non-crystalline InGaZnO4, O atom (bonded to 1 In and 3 Zn; 3.73 Å from the defect) at interstitial H (charge -1; as a hydroxyl; nearest metals Zn at 2.3 Å, In at 2.4 Å, Zn at 2.4 Å, Zn at 2.5 Å and Zn at 2.8 Å) by r2SCAN meta-GGA (remark: not checked against measurements; a learned potential made the glass; it may ionize in a larger cell; metals trap two of the electrons, and in HSE06 such forms are almost never as stable as charge +1; includes a lasting rearrangement of the glass; without the cell's charged background, about 0.2 eV higher per unit of positive charge; with the core hole its sign may differ) → O 1s XPS binding energy shift (initial-state approximation) referenced to the mean of all O sites in the defect-free film 0.02 eV, initial-state O 1s core-level binding energy shift relative to the same atom in the defect-free structure -0.25 eV